Calculated properties

crystal	symmetry	theory	refractive index n at 31° from [100] (λ = 589 nm)	index of refraction at 589 nm along a principal axis tilted 9° from b	n (λ = 589 nm, E at 57° to c)
Tl₂PbMnCl₆	#2	r2SCAN+U+rVV10 shifted to the HSE06 gap	2.05	2.06	2.10